First-principles data

Q: What does LDA give for the (0001) surface of hexagonal La2O3 in P-3m1 (12.1 Å film) (remark: doubtful: it includes the strain energy of another functional's geometry)?
A: The surface energy is 0.94 J/m².

Task: estimate the MACE-MPA-0 (machine-learned potential) result for L12 Pb₃La in Pm3̄m.
Answer: formation energy -0.45 eV per atom
When it is measured, the formation enthalpy is -206 kJ/mol (AuCu3 type, 298 K, calorimetry).

Task: estimate the r²SCAN result for the point defect v_S× (next to 1 Cd, 2 Mg and 1 Zn) in ZnMgCd₂S₃Te in Pm (32-atom cell).
Answer: mean outward shift of the defect site's first shell of neighbours -0.263 Å and largest shift of a host atom 0.694 Å

Task: estimate the LDA result for the (11-20) surface of LaYO3 in P-3m1 (3.8 Å film).
Answer: electron affinity 1.81 eV

Q: What does PET-MAD-S 1.6+D3(BJ) (machine-learned potential) give for Al₄P₂AsSb in Pmm2?
A: The bulk modulus is 69 GPa.

Task: estimate the LAK result for a sheet of HfZrS3Se in Cm (2 layers).
Answer: calculated smallest direct gap 1.271 eV

Q: What does HSE06@PBE give for a (0 1 0) slab of InGa₄P₅ (indium gallium phosphide) in Cm (5.8 Å film)?
A: The calculated smallest direct gap is 1.555 eV.

Task: estimate the LDA result for a (1 1 0) slab of MnAuZn₂ intermetallic in P4/mmm (7.8 Å film).
Answer: magnetic moment 0.79 μB per atom